First-principles data

reaction Ru(acac)* → Ru* + acac* on Ru(0001), acac: acetylacetonate
functional: rev-vdW-DF2
TS Ru···O distance (bond cleavage): 2.18 Å
modulus of the imaginary harmonic frequency of the transition structure on a rigid slab: 147 cm-1
total net Bader charge of the adsorbed species in the TS geometry: -0.68 e
ZPE correction to E_a,fwd: -0.08 eV

Cl-covered Si(100)-p(2×1) with all dimers doubly occupied (one Cl per dimer Si), Cl atom (bonded to Si of the surface; Cl-surface Si 2.08 Å) of reacted Cl2 (split into 2 × Cl (on Si)), coverage 0.85 × 10¹⁴ cm⁻²
functional: PBEsol ΔSCF on r2SCAN+rVV10 geometries
remark: not checked against measurements; other products may be lower
Cl 2p3/2 binding energy minus that of Cl bonded to Cl in gaseous Cl2: -3.55 eV

one Rh atom filling a single Ni vacancy 0.7 Å beneath the Si-terminated (111) facet of NiSi2
functional: rev-vdW-DF2
remark: this method missed its lab check on pure metals
substitution energy of Rh for Ni relative to solid Rh and ferromagnetic bulk Ni: -0.46 eV
segregation energy relative to the equivalent site 3.8 Å below the surface (negative if this site is favored): 0.11 eV

interstitial O in a W(001)/orthorhombic Hf0.5Zr0.5O2/W(001) stack, 6.6 Å from the electrode's outer plane at interface 1, in the orthorhombic Hf0.5Zr0.5O2, 7.5×10¹³ per cm²
functional: DFT (r2SCAN)
remark: one site in one model; the defect moves or rebonds away from this site
Bader electron transfer from the defect to the electrode: -0.89
net Bader charge of the O atom: -1.39 e
shortest bond distance from the O atom, to a neighboring Hf: 2.13 Å

diamond-cubic germanium, point defect Si_i, atoms exchanged with reservoirs of the pure elements
functional: hybrid DFT (HSE06)
remark: an unsure finite-size correction; a lower state may be missing; not checked against measurements
formation energy with the Fermi level at midgap: 3.97 eV
favored charge state for the Fermi level at the gap center: 0.00 e
formation energy at the VBM for charge state +2: 3.41 eV
formation energy at the VBM for charge state 0: 3.97 eV

reaction of Si(OH)2F–OSi(OH)3 (model compound for SiO2) with H3PO4 and the H3O⁺ ion that cleaves the Si–O linkage in water, associative mechanism, 3 additional explicit waters, preformed etchant complex at 1 mol/L
functional: ωB97M-V/C-PCM//B3LYP-D4
remark: this method missed its lab check
overall free-energy barrier ΔG‡ (25 °C, largest climb from the reactants or any earlier minimum): 62.4 kJ mol⁻¹
base-10 logarithm of the per-bond Eyring rate in s⁻¹ at 25 °C and a pre-associated etchant concentration of 1 mol L⁻¹: 1.9

free-standing 1T-ZrS2 monolayer with Re at the Zr site
functional: r2SCAN+rVV10 with spin–orbit coupling
remark: such values missed their lab check
(2+/1+) charge transition level above the VBM: -0.24 eV
(2+/1+) charge transition level below the CBM: 1.74 eV
Fermi-level position of the +2/+1 charge-state transition, with the vacuum level as zero: -7.00 eV
(1+/0) charge transition level above the VBM: 0.09 eV
(1+/0) charge transition level below the CBM: 1.41 eV
Fermi-level position of the +1/0 charge-state transition, with the vacuum level as zero: -6.67 eV

β-Ga2O3 (C2/m), interstitial H, charge +1, Cs symmetry, local vibrational mode: the 3rd highest of 3, a bend or wag of H across its bond to O
functional: DFT (r2SCAN)
H→D isotope shift of the defect's harmonic vibrational frequency: -380.2 cm-1
ν(H)/ν(D) (harmonic, H → D at the defect): 1.385
harmonic wavenumber shift Δν for ¹⁸O-for-¹⁶O substitution at one oxygen atom 1.06 Å from the defect's hydrogen: -1.8 cm-1

MoSi2(112) surface reaction cyclo[CH(SiI3)CHCHCHCH]* → cyclo[CH(SiI2)CHCHCHCH]* + I* (tetragonal crystal structure, silicon termination)
functional: harmonic transition-state theory on optB88-vdW//rev-vdW-DF2
remark: the same calculation in rev-vdW-DF2 missed its lab check on barriers; the surface itself rearranges; the barrier may be too low, as DFT didn't follow the whole path
log10 k_b (s⁻¹ per site, unit coverages) at 300 °C: -0.9

Mo (Im-3m), Sb on Mo's site at the 1/2⟨111⟩ 71° mixed dislocation, Burgers vector 1/2⟨111⟩, line along ⟨111⟩, glide plane (110), one defect per 8.1 Å of line
functional: RPBE on PBEsol geometries
remark: the same calculation in r2SCAN missed its lab check in other metals
defect–dislocation binding energy, positive for attraction: 1.00 eV

bare α-Al2O3(0001), C atom (bonded to 3 H and C; one of 4 alike) of intact adsorbed Hf(NEtMe)4, coverage 0.73 per nm²
functional: r2SCAN on r2SCAN+rVV10 geometries
C Bader charge (ground state): 0.00 e
Bader charge of C with the core hole (hole charge included): -1.11 e
adsorbate Bader electron gain in the core-hole state (overstates charge transfer): 0.10
CLS_max − CLS_min for C 1s over like atoms (initial state): 0.35 eV

the gas-phase dissociative electron attachment e⁻ + Si(OH)3(OEt) → Si(OH)3⁻ + OEt
functional: PBE0-D3(BJ)//ωB97X-D3(BJ)
remark: not checked against measurements; a structure keeps a stray imaginary mode
thermodynamic threshold energy at 0 K: 3.78 eV